Calculated properties

Experiment gives Cr3B2 (phase not stated) a density of 6.1 g/cm³. With r2SCAN, we obtain for orthorhombic Cr3B2 (No. 65) (nonmagnetic calculation) a D_calc of 6.64 g/cm³, a cohesive energy of the solid of 4.81 eV/atom and a DOS(E_F) of 0.669 per eV per atom.